{"formula": "TaMoB3", "sg": "Cmcm", "case": "(010) surface", "xc": "the study of adsorption in HSE06+D4 (starting from r2SCAN's structures)", "HSE06+D4 adsorption energy of sulfur [eV]": -2.25}